Simulation summary

Calculations on ZnC6H2O4N2·2H2O (space group #2) with r2SCAN+rVV10 yield a √⟨u_a²⟩ of H at 298 K of 0.174 angstrom, a H rms displacement from equilibrium along b, ⟨u_b²⟩^(1/2), at 298 K of 0.163 angstrom and an rms thermal displacement of H atoms parallel to c at 298 K of 0.162 angstrom. With r2SCAN+U, we obtain for CaTiF5 (space group #15) a √⟨u_a²⟩ of Ca at 298 K of 0.084 angstrom, a Ca rms displacement from equilibrium along b, ⟨u_b²⟩^(1/2), at 298 K of 0.088 angstrom, an rms thermal displacement of Ca atoms parallel to c at 298 K of 0.094 angstrom, a √⟨u_a²⟩ of Ti at 298 K of 0.079 angstrom, a Ti rms displacement from equilibrium along b, ⟨u_b²⟩^(1/2), at 298 K of 0.081 angstrom and an rms thermal displacement of Ti atoms parallel to c at 298 K of 0.077 angstrom. With r²SCAN, we obtain for CsInP2O7 (space group #14) a √⟨u_a²⟩ of Cs at 298 K of 0.129 angstrom, a Cs rms displacement from equilibrium along b, ⟨u_b²⟩^(1/2), at 298 K of 0.146 angstrom, an rms thermal displacement of Cs atoms parallel to c at 298 K of 0.127 angstrom, a √⟨u_a²⟩ of In at 298 K of 0.076 angstrom, an In rms displacement from equilibrium along b, ⟨u_b²⟩^(1/2), at 298 K of 0.070 angstrom and an rms thermal displacement of In atoms parallel to c at 298 K of 0.079 angstrom. With r²SCAN, we obtain for Sr2GeO4 (space group #70) a √⟨u_a²⟩ of O at 298 K of 0.103 angstrom, an O rms displacement from equilibrium along b, ⟨u_b²⟩^(1/2), at 298 K of 0.106 angstrom and an rms thermal displacement of O atoms parallel to c at 298 K of 0.100 angstrom. With r²SCAN, we obtain for ZnGaAlSe4 (space group #82) an rms thermal displacement of Zn atoms parallel to c at 298 K of 0.115 angstrom, a u_rms,⊥c(Zn, 298 K) of 0.110 angstrom, an rms thermal displacement of Ga atoms parallel to c at 298 K of 0.093 angstrom, a u_rms,⊥c(Ga, 298 K) of 0.105 angstrom, an rms thermal displacement of Al atoms parallel to c at 298 K of 0.098 angstrom and a u_rms,⊥c(Al, 298 K) of 0.096 angstrom. With r²SCAN, we obtain for Sr7Ru4O19 (space group #12) a √⟨u_a²⟩ of O at 298 K of 0.099 angstrom, an O rms displacement from equilibrium along b, ⟨u_b²⟩^(1/2), at 298 K of 0.112 angstrom and an rms thermal displacement of O atoms parallel to c at 298 K of 0.102 angstrom. With r²SCAN, we obtain for CuZrTiO5 (space group P212121) a √⟨u_a²⟩ of Cu at 298 K of 0.090 angstrom, a Cu rms displacement from equilibrium along b, ⟨u_b²⟩^(1/2), at 298 K of 0.072 angstrom, an rms thermal displacement of Cu atoms parallel to c at 298 K of 0.081 angstrom, a √⟨u_a²⟩ of Zr at 298 K of 0.068 angstrom, a Zr rms displacement from equilibrium along b, ⟨u_b²⟩^(1/2), at 298 K of 0.071 angstrom and an rms thermal displacement of Zr atoms parallel to c at 298 K of 0.075 angstrom. With r2SCAN+U, we obtain for CoFeF4 (space group #14) a √⟨u_a²⟩ of F at 298 K of 0.110 angstrom, a F rms displacement from equilibrium along b, ⟨u_b²⟩^(1/2), at 298 K of 0.118 angstrom and an rms thermal displacement of F atoms parallel to c at 298 K of 0.110 angstrom. Calculations on BaFeTeO6 (space group #149) with r2SCAN+U (remark: Force constants that were fitted to randomly displaced supercells do give a clearly imaginary mode, which these waves may have missed) yield an rms thermal displacement of Ba atoms parallel to c at 298 K of 0.085 angstrom, a u_rms,⊥c(Ba, 298 K) of 0.106 angstrom, an rms thermal displacement of Fe atoms parallel to c at 298 K of 0.096 angstrom, a u_rms,⊥c(Fe, 298 K) of 0.072 angstrom, an rms thermal displacement of Te atoms parallel to c at 298 K of 0.088 angstrom and a u_rms,⊥c(Te, 298 K) of 0.068 angstrom. Calculations on HfNi2Si2 (space group I4/mmm) with r²SCAN yield an rms thermal displacement of Hf atoms parallel to c at 298 K of 0.072 angstrom, a u_rms,⊥c(Hf, 298 K) of 0.066 angstrom, an rms thermal displacement of Ni atoms parallel to c at 298 K of 0.077 angstrom, a u_rms,⊥c(Ni, 298 K) of 0.066 angstrom, an rms thermal displacement of Si atoms parallel to c at 298 K of 0.065 angstrom and a u_rms,⊥c(Si, 298 K) of 0.068 angstrom. With r²SCAN, we obtain for Ag3PdSc3O8 (space group #12) a √⟨u_a²⟩ of Sc at 298 K of 0.071 angstrom, a Sc rms displacement from equilibrium along b, ⟨u_b²⟩^(1/2), at 298 K of 0.069 angstrom, an rms thermal displacement of Sc atoms parallel to c at 298 K of 0.103 angstrom, a √⟨u_a²⟩ of O at 298 K of 0.084 angstrom, an O rms displacement from equilibrium along b, ⟨u_b²⟩^(1/2), at 298 K of 0.081 angstrom and an rms thermal displacement of O atoms parallel to c at 298 K of 0.094 angstrom. With r2SCAN+U, we obtain for NiIrF6 (space group #163) an rms thermal displacement of Ni atoms parallel to c at 298 K of 0.080 angstrom, a u_rms,⊥c(Ni, 298 K) of 0.084 angstrom, an rms thermal displacement of Ir atoms parallel to c at 298 K of 0.069 angstrom, a u_rms,⊥c(Ir, 298 K) of 0.074 angstrom, an rms thermal displacement of F atoms parallel to c at 298 K of 0.109 angstrom and a u_rms,⊥c(F, 298 K) of 0.103 angstrom. Calculations on Ca2YBiO6 (space group #146) with r²SCAN yield an rms thermal displacement of Ca atoms parallel to c at 298 K of 0.088 angstrom, a u_rms,⊥c(Ca, 298 K) of 0.078 angstrom, an rms thermal displacement of Y atoms parallel to c at 298 K of 0.068 angstrom, a u_rms,⊥c(Y, 298 K) of 0.065 angstrom, an rms thermal displacement of Bi atoms parallel to c at 298 K of 0.061 angstrom and a u_rms,⊥c(Bi, 298 K) of 0.057 angstrom. Calculations on Al2BiP (space group I-42d) with r2SCAN+rVV10 yield an rms thermal displacement of Al atoms parallel to c at 298 K of 0.100 angstrom, a u_rms,⊥c(Al, 298 K) of 0.100 angstrom, an rms thermal displacement of Bi atoms parallel to c at 298 K of 0.100 angstrom, a u_rms,⊥c(Bi, 298 K) of 0.095 angstrom, an rms thermal displacement of P atoms parallel to c at 298 K of 0.089 angstrom and a u_rms,⊥c(P, 298 K) of 0.091 angstrom. Calculations on α-BaZn2As2 (space group Pnma) with r²SCAN yield a √⟨u_a²⟩ of As at 298 K of 0.095 angstrom, an As rms displacement from equilibrium along b, ⟨u_b²⟩^(1/2), at 298 K of 0.088 angstrom and an rms thermal displacement of As atoms parallel to c at 298 K of 0.086 angstrom. Calculations on Ni2PdTiO6 (space group #146) with r2SCAN+U yield an rms thermal displacement of O atoms parallel to c at 298 K of 0.074 angstrom and a u_rms,⊥c(O, 298 K) of 0.068 angstrom. Calculations on Rb4ThO4 (space group C2/m) with r²SCAN yield a √⟨u_a²⟩ of O at 298 K of 0.128 angstrom, an O rms displacement from equilibrium along b, ⟨u_b²⟩^(1/2), at 298 K of 0.109 angstrom and an rms thermal displacement of O atoms parallel to c at 298 K of 0.134 angstrom. With r2SCAN+rVV10, we obtain for Rb2KTl3Cl6 (space group #12) a √⟨u_a²⟩ of Rb at 298 K of 0.180 angstrom, a Rb rms displacement from equilibrium along b, ⟨u_b²⟩^(1/2), at 298 K of 0.161 angstrom, an rms thermal displacement of Rb atoms parallel to c at 298 K of 0.172 angstrom, a √⟨u_a²⟩ of K at 298 K of 0.170 angstrom, a K rms displacement from equilibrium along b, ⟨u_b²⟩^(1/2), at 298 K of 0.164 angstrom and an rms thermal displacement of K atoms parallel to c at 298 K of 0.175 angstrom. Calculations on Ba6TeSe3S2 (space group #12) with r2SCAN+rVV10 yield a √⟨u_a²⟩ of Se at 298 K of 0.108 angstrom, a Se rms displacement from equilibrium along b, ⟨u_b²⟩^(1/2), at 298 K of 0.107 angstrom, an rms thermal displacement of Se atoms parallel to c at 298 K of 0.107 angstrom, a √⟨u_a²⟩ of S at 298 K of 0.110 angstrom, a S rms displacement from equilibrium along b, ⟨u_b²⟩^(1/2), at 298 K of 0.111 angstrom and an rms thermal displacement of S atoms parallel to c at 298 K of 0.112 angstrom. Calculations on KNaS (space group #62) with r²SCAN yield a √⟨u_a²⟩ of K at 298 K of 0.138 angstrom, a K rms displacement from equilibrium along b, ⟨u_b²⟩^(1/2), at 298 K of 0.140 angstrom, an rms thermal displacement of K atoms parallel to c at 298 K of 0.150 angstrom, a √⟨u_a²⟩ of Na at 298 K of 0.139 angstrom, a Na rms displacement from equilibrium along b, ⟨u_b²⟩^(1/2), at 298 K of 0.130 angstrom and an rms thermal displacement of Na atoms parallel to c at 298 K of 0.134 angstrom. Calculations on PrSbO4 (space group #14) with r²SCAN yield a √⟨u_a²⟩ of Pr at 298 K of 0.085 angstrom, a Pr rms displacement from equilibrium along b, ⟨u_b²⟩^(1/2), at 298 K of 0.067 angstrom, an rms thermal displacement of Pr atoms parallel to c at 298 K of 0.060 angstrom, a √⟨u_a²⟩ of Sb at 298 K of 0.059 angstrom, a Sb rms displacement from equilibrium along b, ⟨u_b²⟩^(1/2), at 298 K of 0.057 angstrom and an rms thermal displacement of Sb atoms parallel to c at 298 K of 0.053 angstrom. With r²SCAN, we obtain for Li2CeMgSe4 (space group #10) a √⟨u_a²⟩ of Li at 298 K of 0.173 angstrom, a Li rms displacement from equilibrium along b, ⟨u_b²⟩^(1/2), at 298 K of 0.225 angstrom, an rms thermal displacement of Li atoms parallel to c at 298 K of 0.189 angstrom, a √⟨u_a²⟩ of Ce at 298 K of 0.104 angstrom, a Ce rms displacement from equilibrium along b, ⟨u_b²⟩^(1/2), at 298 K of 0.082 angstrom and an rms thermal displacement of Ce atoms parallel to c at 298 K of 0.095 angstrom. Calculations on CaMg6ZnO8 (space group P4/mmm) with r²SCAN yield an rms thermal displacement of O atoms parallel to c at 298 K of 0.070 angstrom and a u_rms,⊥c(O, 298 K) of 0.071 angstrom. With r2SCAN+rVV10, we obtain for RbCdAuS2 (space group #54) a √⟨u_a²⟩ of Rb at 298 K of 0.164 angstrom, a Rb rms displacement from equilibrium along b, ⟨u_b²⟩^(1/2), at 298 K of 0.162 angstrom, an rms thermal displacement of Rb atoms parallel to c at 298 K of 0.203 angstrom, a √⟨u_a²⟩ of Cd at 298 K of 0.147 angstrom, a Cd rms displacement from equilibrium along b, ⟨u_b²⟩^(1/2), at 298 K of 0.200 angstrom and an rms thermal displacement of Cd atoms parallel to c at 298 K of 0.127 angstrom. Calculations on CaTaO2N (space group #26) with r²SCAN yield a √⟨u_a²⟩ of Ca at 298 K of 0.087 angstrom, a Ca rms displacement from equilibrium along b, ⟨u_b²⟩^(1/2), at 298 K of 0.081 angstrom, an rms thermal displacement of Ca atoms parallel to c at 298 K of 0.086 angstrom, a √⟨u_a²⟩ of Ta at 298 K of 0.053 angstrom, a Ta rms displacement from equilibrium along b, ⟨u_b²⟩^(1/2), at 298 K of 0.055 angstrom and an rms thermal displacement of Ta atoms parallel to c at 298 K of 0.056 angstrom. Calculations on Ca2MnAs2 (space group #72) with r²SCAN yield a √⟨u_a²⟩ of As at 298 K of 0.111 angstrom, an As rms displacement from equilibrium along b, ⟨u_b²⟩^(1/2), at 298 K of 0.097 angstrom and an rms thermal displacement of As atoms parallel to c at 298 K of 0.088 angstrom. Calculations on BaY2PtO5 (space group P4/mbm) with r²SCAN yield an rms thermal displacement of Ba atoms parallel to c at 298 K of 0.094 angstrom, a u_rms,⊥c(Ba, 298 K) of 0.079 angstrom, an rms thermal displacement of Y atoms parallel to c at 298 K of 0.068 angstrom, a u_rms,⊥c(Y, 298 K) of 0.066 angstrom, an rms thermal displacement of Pt atoms parallel to c at 298 K of 0.050 angstrom and a u_rms,⊥c(Pt, 298 K) of 0.060 angstrom. Calculations on CaMnP2O7 (space group #2) with r2SCAN+U yield a √⟨u_a²⟩ of Ca at 298 K of 0.098 angstrom, a Ca rms displacement from equilibrium along b, ⟨u_b²⟩^(1/2), at 298 K of 0.110 angstrom, an rms thermal displacement of Ca atoms parallel to c at 298 K of 0.086 angstrom, a √⟨u_a²⟩ of Mn at 298 K of 0.081 angstrom, a Mn rms displacement from equilibrium along b, ⟨u_b²⟩^(1/2), at 298 K of 0.086 angstrom and an rms thermal displacement of Mn atoms parallel to c at 298 K of 0.090 angstrom. Calculations on MgFeF4 (space group #65) with r2SCAN+U yield a √⟨u_a²⟩ of Mg at 298 K of 0.096 angstrom, a Mg rms displacement from equilibrium along b, ⟨u_b²⟩^(1/2), at 298 K of 0.078 angstrom, an rms thermal displacement of Mg atoms parallel to c at 298 K of 0.079 angstrom, a √⟨u_a²⟩ of Fe at 298 K of 0.085 angstrom, a Fe rms displacement from equilibrium along b, ⟨u_b²⟩^(1/2), at 298 K of 0.083 angstrom and an rms thermal displacement of Fe atoms parallel to c at 298 K of 0.075 angstrom. With r²SCAN, we obtain for NbNiGe (space group Pnma) a √⟨u_a²⟩ of Nb at 298 K of 0.062 angstrom, a Nb rms displacement from equilibrium along b, ⟨u_b²⟩^(1/2), at 298 K of 0.068 angstrom, an rms thermal displacement of Nb atoms parallel to c at 298 K of 0.066 angstrom, a √⟨u_a²⟩ of Ni at 298 K of 0.083 angstrom, a Ni rms displacement from equilibrium along b, ⟨u_b²⟩^(1/2), at 298 K of 0.077 angstrom and an rms thermal displacement of Ni atoms parallel to c at 298 K of 0.071 angstrom. Calculations on Ba3NbP3O (space group #62) with r2SCAN+rVV10 yield a √⟨u_a²⟩ of Ba at 298 K of 0.106 angstrom, a Ba rms displacement from equilibrium along b, ⟨u_b²⟩^(1/2), at 298 K of 0.110 angstrom, an rms thermal displacement of Ba atoms parallel to c at 298 K of 0.110 angstrom, a √⟨u_a²⟩ of Nb at 298 K of 0.083 angstrom, a Nb rms displacement from equilibrium along b, ⟨u_b²⟩^(1/2), at 298 K of 0.093 angstrom and an rms thermal displacement of Nb atoms parallel to c at 298 K of 0.088 angstrom. Calculations on polar LiOsO3 with r²SCAN yield an rms thermal displacement of Li atoms parallel to c at 298 K of 0.144 angstrom, a u_rms,⊥c(Li, 298 K) of 0.098 angstrom, an rms thermal displacement of Os atoms parallel to c at 298 K of 0.048 angstrom, a u_rms,⊥c(Os, 298 K) of 0.047 angstrom, an rms thermal displacement of O atoms parallel to c at 298 K of 0.075 angstrom and a u_rms,⊥c(O, 298 K) of 0.070 angstrom.